crystal, symmetry, case, experiment, functional, remark, result
VTaTi₂Si₄, Pmm2, (001) plane strained biaxially by +1.5%, -, SevenNet-0 (machine-learned potential), doubtful: it relaxed to a cell whose proportions differ from the given one's by over 8%, energy difference ΔE with respect to the unstrained lattice 3.899 meV/atom; mean biaxial stress (tension positive) 2.676 GPa
GeSi4C4Sn, Imm2, +2% biaxial strain in the (001) plane, -, MACE-MPA-0 (machine-learned potential), -, mean atomic volume 13.4 A^3/atom
orthorhombic tridymite (SiO2), C2221, -, SiO2 (α-tridymite): formation enthalpy = -909.06 kJ/mol (298 K), PBE+D3(BJ), doubtful: it includes the strain energy of another functional's geometry, formation energy from the elements -2.77 eV/atom
rock-salt GaN, -, -, "GaN (P63mc): band gap = 3.3 eV (0 K, direct)", HSE06 hybrid DFT, -, calculated electronic band gap 1.65 eV
SnCuInAg, Pmn2₁, strained +1.2% in shear between [100] and [010], -, DFT (PBEsol), -, mean distance to the closest neighbouring atom 2.692 angstrom; minimum first-shell coordination distance d_min of Sn 2.713 angstrom; maximum first-shell Sn–neighbour separation r_max 3.321 angstrom
W₂TaNb, P4/mmm, -, -, SevenNet-0 (machine-learned potential), -, lowest zone-centre optic mode frequency (negative when imaginary) 55.78 cm-1
AlBN₂, P3m1, under 10 GPa, -, r2SCAN meta-GGA, doubtful, electron effective mass 0.66 m_e
rutile SnO2, P42/mnm, -, band gap = 3.6 eV (bulk), DFT (PBE), -, calculated E_g (direct) 0.979 eV
Ga2AlAs3, P63mc, -, -, r2SCAN meta-GGA, -, hole conductivity effective mass (directional harmonic mean) 0.189 m_e
TaC, P6₃/mmc, starting prototype: NiAs, "TaC (rock salt, Fm-3m): bulk modulus = 283 GPa (single crystal, from measured single-crystal elastic constants)", PET-OMat-S (machine-learned potential), -, B_0 279 GPa
Ca2P, R-3m, -1.5% biaxial strain in the (0001) plane, -, DFT-LDA, -, DOS within ~0.2 eV of E_F 0.591 states/eV per atom; mean Fermi speed 3.000 10⁵ m/s; energy difference ΔE with respect to the unstrained lattice 2.988 meV/atom; mean biaxial stress (tension positive) -1.164 GPa
MnS₂, Pa-3, ferromagnetic (001) sheets with alternating magnetization, "MnS2 (pyrite, Pa-3): ordered moment = 5 μB (for Mn)", DFT-LDA, -, DOS within ~0.4 eV of E_F 0.819 states/eV per atom; largest atomic spin magnetic moment 1.204 μB
NbGeSiO₆, P2, -, -, MACE-MPA-0 (machine-learned potential), doubtful: it relaxed to a cell whose proportions differ from the given one's by over 8%, formation energy from the elements -2.31 eV/atom
MnCr₂B₂, Pnnm, -, -, DFT (PBE), -, "calculated E_g sampled on the k-grid (possibly larger than the full-zone gap, set to 0 when less than 0.1 eV) 0.00 eV"
RuNbO4, Cmmm, -, -, SevenNet-0 (machine-learned potential), -, shear modulus (VRH average) 59.41 GPa; Young's modulus E in the Hill approximation 163.5 GPa
AuInV4Se8, F-43m, -, -, MACE-MPA-0 (machine-learned potential), -, lowest zone-centre optic mode frequency (negative when imaginary) 37.47 cm-1